DFT results

Compound  Symmetry  System  Functional  Remark  Magnetic moment [μB/atom]
Hf-Fe-Hg compound HfFeHg4  F-43m  -  mBEEF  -  0.32
KRuO3 (potassium ruthenium oxide)  P2_1/c  (001)-plane biaxial strain: +1%, cell clamped out of plane  PBEsol  doubtful: two programs disagree under PBEsol  0.20
MoRuIrO6 (molybdenum ruthenium iridium oxide)  P3m1  under biaxial strain of -2.4% in the (0001) plane  LDA  -  0.19
VMn2Ge (vanadium manganese germanide)  P4/mmm  in the VMn2Si lattice  PBEsol  -  0.23
K2NiCl4 (potassium nickel chloride)  I4/mmm  -  HSE06  -  0.29
NiPt3  P4/mmm  -  WC  not the ground state  0.34
SrNiMnGe2  I-4m2  -  PBEsol  -  0.55
Fe5Sn  P-3m1  -4.5% biaxial strain in the (0001) plane  r²SCAN  -  2.10
Co3Ag4Cu  P2/m  -  PBEsol  -  0.62
MnGe4Se5  I4  -  r²SCAN  not the ground state  0.50
Sr3NiO4 (strontium nickel oxide)  Pm-3m  -  r²SCAN  not the ground state  0.25
Fe-Co-Ni compound Fe2Co3Ni2  R3m  -  r²SCAN  -  1.80
NbVCl6  Fm-3m  -  r²SCAN  -  0.25
Hf2VS4Se2  Cm  -  HSE06+D3(BJ)  -  0.11
orthorhombic yttrium chromite  -  -  PBEsol  not the ground state  0.60
SrCaIrGaO6  Cm  +2% axial strain in the [001] direction  HSE06  -  0.20
Ru-Mo-Al-Co compound Ru2MoAl7Co  Cm  -  PBEsol  -  0.13
Co4Ag3  R-3m  +0.75% uniaxial strain along [11-20]  PBEsol  -  0.96
FeTi2Ga2  P4/mbm  -  PBEsol  -  0.18
CoNi2Ge (cobalt nickel germanide)  P4/mmm  -  r²SCAN+rVV10  -  0.48
RbVBr3 (rubidium vanadium bromide)  P6_3/mmc  +1.5% [1-100] uniaxial strain, lateral dimensions fixed  LDA  -  0.60
TiVO3 (titanium vanadium oxide)  R3c  -  TPSS  not the ground state  0.59
Ba2LuRuO6 (barium lutetium ruthenium oxide)  P4/mmm  -  vdW-DF2  -  0.25
Au-Ag-Co-Sn compound Au7AgCoSn3  Imm2  -  optPBE-vdW  doubtful  0.09